W (Im-3m) | RPBE (remark: not checked against measurements) | tungsten vacancy-interstitial pair formation energy, defects far apart 13.18 eV